Computed values

Compound & Case & Functional & Remark & Result \\
\hline
amorphous Al$_{2}$O$_{3}$ with 7.2 OH/nm² & reaction SiMe3(NEt2) → SiMe3* + NEt2* (SiMe3(NEt2) = (diethylamino)trimethylsilane), in-plane cell area 1.11 nm² & r2SCAN+rVV10 & one patch of a glass that a learned potential made; the slab has a lower form & Bader charge of the reacting Al atom at the transition state 2.58 e; Bader charge of the reacting O atom at the transition state -1.49 e; Bader charge of the reacting Si atom at the transition state 2.95 e; Bader charge of the reacting N atom at the transition state -1.37 e \\
amorphous SiO2 with 4.1 OH per nm² & band of the C-H stretch of CH2 bonded to C and N (the lower in wavenumber of 2 such; one mode per cell) at the reacting site after the step O-H* + Hf(NEtMe)4 → O-Hf(NEtMe)3* + HNEtMe, 1.5 nm² cell & rev-vdW-DF2 & not checked against measurements; one small patch, and a learned potential made the glass; the product may have lower forms & infrared intensity (per cell, field normal to the surface) 15 km/mol \\
the aqueous cleavage of the Si-O bond of Si(OSiH3)(OH)F-OSiH3 (a cluster model of SiO2) by water (helped by H3PO4) & 3 further explicit waters, etchant at 1 mol/L, associative path & ωB97M-V/SMD//B3LYP-D4 & this method missed its lab check; the change with temperature is unreliable & Gibbs energy barrier at 80 °C (largest rise from the reactants or any minimum reached first) 76.8 kJ/mol; log10 of the Eyring rate per bond in s⁻¹ (80 °C, 1 mol/L of etchant) 1.5; Gibbs energy barrier at 160 °C (largest rise from the reactants or any minimum reached first) 94.7 kJ/mol; log10 of the Eyring rate per bond in s⁻¹ (160 °C, 1 mol/L of etchant) 1.5 \\
diamond cubic Si & cobalt interstitial next to a substitutional boron impurity, charge 0, spin 1, about C3v symmetry, nucleus: Si with 4 Si at 2.35 to 2.37 Å, 4.63 Å from the atom with the most spin, mean of 3 alike & DD-PBE0 on HSE06 geometries & the isotropic part lacks core polarization & isotropic ²⁹Si hyperfine coupling a -5.31 MHz; axial ²⁹Si hyperfine coupling b (A∥ = a + 2b) -0.92 MHz \\
WCl5 adsorbed on amorphous InGaZnO4 with 6.9 OH per nm² & coverage 0.86 per nm², intact & ωB97M-V//r2SCAN+rVV10 & not checked against measurements; one small patch, and a learned potential made the glass; the surface is metastable, as it has a lower form; a bond of the surface opens & adsorption energy (negative if bound) -3.41 eV \\
clean monoclinic HfO$_{2}$(-111) slab & C atom (bonded to H, O and 2 C) of intact adsorbed iPrOH, coverage = 0.76/nm2 & PBEsol ΔSCF on r2SCAN+rVV10 geometries & its lab check passed, but had no case like this & core-level C 1s binding energy (from the vacuum level of the adsorbate-free surface, calibrated to one measured line) 291.90 eV \\
Al in place of Hf paired with a vacancy of O at the 180° domain wall on (100) in polar orthorhombic (Pca21) Hf0.5Zr0.5O2 & with the tetragonal pattern kept and the polar layers in register, cations ordered in planes that alternate along c, charge +1, defect at (0, 0, 0) and (0.25, -0.25, -0.25) of the non-polar parent's cell, 3-fold O site, one defect per 51 Å² of wall & HSE06 on r2SCAN+rVV10 geometries & not checked against measurements; uncorrected for its images' field, which can attract the wall & size of its energy difference between the two domains 0.547 eV \\
bare Ru(0001) & reaction RuCp2 → C10H9Ru* + H* (by C-H scission; RuCp2 = bis(cyclopentadienyl)ruthenium) at a full inhibitor layer of aniline (bound by aniline → C6H6N* + ½ H2; 1.9 per nm²), 1.57 nm² cell, gas at 10 Pa & transition-state theory on rev-vdW-DF2//r2SCAN+rVV10 & not checked against measurements; assumes that the H is carried off; with estimated vibrations & log10 of the net rate per site in s⁻¹, ignoring competing reactions (150 °C) 4.0; log10 of the net rate per site in s⁻¹, ignoring competing reactions (250 °C) 3.3; log10 of the net rate per site in s⁻¹, ignoring competing reactions (350 °C) 2.8 \\